Calculations on a (010) surface slab of Cl2Sr (with a thickness of about 13 Å) with DFT-PBEsol yield a calculated band gap of 5.03 eV.